ZnInGaO4 (R3m), vanadium atom occupying an In lattice site, ordered cell, q = +2, no phonon-electron scattering, n_def = 1e20 cm⁻³, isotropic average
functional: HSE06 (partly with r²SCAN force constants) + T-matrix and Boltzmann transport
remark: the same calculation in r2SCAN missed its lab check on dopants that give free carriers; the defect's scattering is probably a little low; the change in the bonds probably reaches beyond the atoms calculated; the real, disordered material conducts heat much less well
LTC at 300 K with the defect modelled solely by changes in interatomic force constants: 17.9 W/mK

zinc-blende InAs, P atom occupying an As lattice site, charge-neutral
functional: HSE06 (partly with r²SCAN force constants) + T-matrix and Boltzmann transport
remark: the same calculation in r2SCAN missed its lab check
300 K lattice thermal conductivity at a defect density of 1E17 cm-3: 27.3 W/mK
k_L (300 K, defect conc. 1e18 cm⁻³): 27.2 W/mK
phononic thermal conductivity at 300 K with 1 × 10¹⁹ defects per cubic centimetre: 27.0 W/mK
phononic thermal conductivity at 300 K with 1 × 10²⁰ defects per cubic centimeter: 24.8 W/mK
lattice thermal conductivity κ_L (300 K, 1e21 defects/cm³): 16.8 W/mK